## Tl2SbF5 (P4mm)
vdW-DF-cx results
total magnetic moment per atom: 0.0 μ_B/atom

## NaNbN2 (Pna2_1)
r2SCAN meta-GGA results
total magnetic moment per atom: 0.0 μ_B/atom

## 3R-TaS2 (R3m)
vdW-DF-cx results
total magnetic moment per atom: 0.0 μ_B/atom

## AlGeSe (P-3m1)
HSE06+D3 results
total magnetic moment per atom: 0.0 μ_B/atom